First-principles data

formula & system & functional & remark & ΔE$_{B}$(Zn 1s, initial state) with respect to the pristine-film Zn average [eV] & initial-state Zn 1s core-level binding energy shift relative to the same atom in the defect-free structure [eV] \\
\hline
amorphous Ga-Zn oxide (Ga:Zn = 1:5) & Zn atom (bonded to 3 O and 1 H; to 4 O without the defect; 1.92 Å from the defect) at an O vacancy holding two H (charge 0; as two H on metals; the missing O was bonded to 4 Zn; nearest metals Zn at 1.6 Å, Zn at 2.1 Å, Zn at 2.1 Å, Zn at 2.7 Å and Zn at 3.5 Å) & r2SCAN & not checked against measurements; a learned potential made the glass; includes a lasting rearrangement of the glass; with the core hole its sign may differ & 0.58 & 0.83 \\
indium zinc oxide (amorphous, 1 In per 5 Zn) & Zn atom (bonded to 4 O; to 5 O without the defect; 2.72 Å from the defect) at an O vacancy with one H 3.5 Å away (charge -1; as H on metal; the missing O was bonded to 1 In and 3 Zn; the metals nearest to the vacant site are In at 1.6 Å, Zn at 1.9 Å, Zn at 2.6 Å, Zn at 2.6 Å and Zn at 3.0 Å) & r2SCAN & not checked against measurements; a learned potential made the glass; metals trap two of the electrons, and in HSE06 such forms are almost never as stable as charge +1; includes a lasting rearrangement of the glass; without the cell's charged background, about 0.2 eV higher per unit of positive charge; with the core hole its sign may differ & -0.25 & -0.22 \\
gallium zinc oxide (amorphous, 1 Ga per 2 Zn) & Zn atom (bonded to 4 O; 3.53 Å from the defect) at an O vacancy (charge 0; the missing O was bonded to 2 Ga and 2 Zn; nearest metals Ga at 1.5 Å, Zn at 1.5 Å, Ga at 1.9 Å, Zn at 2.9 Å and Ga at 3.5 Å) & r2SCAN & not checked against measurements; a learned potential made the glass; with the core hole its sign may differ & 0.01 & -0.06 \\
indium zinc oxide (amorphous, 1 In per 3 Zn) & Zn atom (bonded to 4 O; 2.64 Å from the defect) at an O vacancy holding one H (charge +1; as H on metal; the missing O was bonded to 1 In and 3 Zn; nearest metals Zn at 1.8 Å, In at 2.1 Å, Zn at 2.5 Å, Zn at 2.6 Å and Zn at 2.9 Å) & r2SCAN & not checked against measurements; a learned potential made the glass; without the cell's charged background, about 0.2 eV higher per unit of positive charge; with the core hole its sign may differ & 0.48 & 0.51 \\